{"formula": "CuAu-type CuInS2", "case": "arsenic dopant on an indium site, site fraction 1/8", "xc": "r²SCAN-L", "remark": "doubtful: it includes the strain energy of another functional's geometry", "energy of substitution [eV]": 2.4}
{"formula": "AgC4N3", "sg": "Ima2, orthorhombic", "case": "rhodium dopant on a silver site, 16.7% Rh substitution", "xc": "r²SCAN+rVV10", "theoretical max. energy gap near EF [eV]": 1.611, "theoretical E_LUMO − E_HOMO [eV]": 1.611}
{"formula": "VW4Si10", "sg": "Fmmm", "xc": "DFT-r2SCAN", "N(E) within ~0.4 eV of EF [states/eV per atom]": 0.219}
{"formula": "Zr4NiSn", "sg": "P4/mcc", "case": "neutral Sn vacancy, 24-atom cell", "xc": "DFT (LDA)", "N(E) within ~0.4 eV of EF [states/eV per atom]": 1.300}